r²SCAN predicts that Li2Ba2HfS5(10-1) surface (C2/m, #12) has an ionization energy of 4.87 eV.
r2SCAN+U predicts that the (010) surface of NaFeSnO4 (Pmc21) has an ionization energy of 6.07 eV.
r²SCAN gives BaMgO2(10-12) surface (P3121, #152) an ionization energy of 3.46 eV.
r²SCAN gives the (0001) surface of ilmenite FeTiO3 (R-3) an ionization energy of 4.14 eV.